crystal	symmetry	system	method	VBM depth below vacuum [eV]
SnSiS3(011) slab	Pnma	-	r2SCAN+rVV10	6.13
SmSI-type HfNCl(0001) slab	-	-	r2SCAN+rVV10	6.86
TlAg2AuTe2(001) slab	C2/m	-	r2SCAN+rVV10	3.63
cotunnite-type TaON(010) slab	-	-	r2SCAN	6.60
CaLa2TiO6(10-14) slab	R-3	-	r2SCAN	5.72
Cs2PbB6O12(0001) slab	R-3c	-	r2SCAN+rVV10	5.73
beta-PbO	Pbcm	(100) surface	r2SCAN+rVV10	5.00
rock-salt ScN(100) slab	Fm-3m	-	r2SCAN	3.69
Ca2Pb(100) slab	Pnma	-	rev-vdW-DF2	2.97
LiMgCl3(0001) slab	P-31m	-	r2SCAN+rVV10	7.27
Mg2BeCl6(0001) slab	P-31m	-	r2SCAN+rVV10	8.38
K2CoIrS4(111) slab	P2/m	no spin	r2SCAN+rVV10	3.75
Hf2N2S(01-11) slab	P-3m1	-	r2SCAN+rVV10	5.46
TlPb2Cl7(100) slab	C2/m	-	r2SCAN+rVV10	7.56